With rSCAN, we obtain for a free-standing 2D crystal of ordered NiSe₀.₅Te₀.₅ a density of states within about 0.2 eV of the Fermi level of 0.849 states/eV per atom.